First-principles data

In1 Mg3 Pt2 [P4/mmm, no. 123]
functional: PBEsol
remark: without LO-TO splitting
maximum zone-center phonon frequency (no LO-TO splitting): 325 cm^-1